First-principles data

* AlGaN2 (0001)–Hf2Ga3 interface: r2SCAN with HSE06 band edges (remark: this method failed its lab check) electron barrier 1.20 eV, hole barrier 2.98 eV
* Be (10-10) [P63/mmc]/ScBO3 (10-14) [R-3c] stack: r2SCAN+rVV10 (remark: this method failed a lab check: work of separation) work of separation 1.00 J/m²
* SrMg2As2 (0001) [P-3m1]/GeSe (100) [Pnma] stack: r2SCAN+rVV10 work of separation 0.62 J/m², shortest distance across 2.71 Å, interface dipole -0.74 eV
* ZnO (000-1)–IrGa interface: r2SCAN interface energy 1.02 J/m²
* CdS (10-10)–Sc interface: r2SCAN with HSE06 band edges (remark: this method failed a lab check: a barrier's change between two contacts on one III–V crystal; this method failed a lab check: a barrier's change between two nitrides or other such compounds on Si or Ge) electron barrier -0.09 eV, hole barrier 2.25 eV
* AlN (10-10)–ScGa2 interface: r2SCAN interface energy 1.46 J/m²
* Ge/AlAs0.75P0.25 on Ge(110): HSE06 with spin–orbit coupling (remark: this method failed a lab check: barrier for electrons) electron barrier from the first layer into the second -0.076 eV
* TaGe2 on ZnO(0001): r2SCAN with HSE06 band edges (remark: this method failed its lab check) electron barrier -0.84 eV, hole barrier 3.34 eV
* ZnTe (110)–Pd3Sn interface: r2SCAN with HSE06 band edges (remark: this method failed its lab check) electron barrier 1.33 eV, hole barrier 0.63 eV
* CdS (11-20) [P63mc]/Li2AgSb (110) [F-43m] stack: r2SCAN+rVV10 work of separation 0.61 J/m², shortest distance across 2.27 Å, interface dipole 0.94 eV
* crystalline Zr3TaN4/a-Al2O3 interface, with 2 O/nm² at the interface: r2SCAN (remark: a learned potential made the glass; this method failed its lab check) effective work function 3.929 eV
* largely disordered Ca3Lu on amorphous ZrO2 with 7 O/nm² between them: r2SCAN (remark: a learned potential made the glass; this method failed its lab check) effective work function 3.347 eV
* Cmce LaOS(201) on F-43m InAs(110): r2SCAN+rVV10 with HSE06 band edges valence offset (film less substrate) -0.53 eV, conduction offset (film less substrate) 1.69 eV
* Fd-3m Si(110) on I-42d AgGaS2(110): r2SCAN+rVV10 with HSE06 band edges (remark: this method missed its lab check) valence offset (film less substrate) 1.07 eV, conduction offset (film less substrate) -0.08 eV
* Ru (0001)/La2O3 (0001): r2SCAN+rVV10 spacing 1.77 Å
* Sr2TiO4 (001) [I4/mmm] deposited on Al5C3N (0001) [P63/mmc]: r2SCAN+rVV10 with HSE06 band edges valence offset (film less substrate) -2.45 eV, conduction offset (film less substrate) -1.22 eV
* NaMgF3 (001) [Pnma] deposited on Si2N2O (110) [Cmc21]: r2SCAN+rVV10 with HSE06 band edges valence offset (film less substrate) -3.72 eV, conduction offset (film less substrate) -0.77 eV
* Pm-3m NiAl(110) on Pm-3m FeCo(110): r2SCAN+rVV10 work of separation 4.65 J/m², shortest distance across 2.47 Å, contact potential -0.15 eV
* InP/Hg0.375Mg0.625S on InP(110): HSE06 with spin–orbit coupling hole barrier from the first layer into the second 0.911 eV, theoretical first layer's gap 1.384 eV, theoretical second layer's gap 2.179 eV
* MoP (0001) [P-6m2]/ScAl3N4 (010) [Cm] [wurtzite (11-20)] stack: r2SCAN+rVV10 shortest distance across 1.98 Å, interface dipole 0.96 eV
* InSb (111)A [F-43m] deposited on BaSi2O5 (100) [Pnma]: r2SCAN+rVV10 with HSE06 band edges valence offset (film less substrate) 4.03 eV, conduction offset (film less substrate) -2.56 eV
* CrB on GaN(10-10): r2SCAN interface energy 3.02 J/m²
* TaN (10-10) [P-6m2]/Bi2Se3 (0001) [R-3m] stack: r2SCAN+rVV10 (remark: this method failed a lab check: work of separation) work of separation 0.34 J/m²
* WS2 (0001) [P63/mmc] deposited on TiS2 (0001) [P-3m1]: r2SCAN+rVV10 with HSE06 band edges valence offset (film less substrate) 0.71 eV, conduction offset (film less substrate) 1.60 eV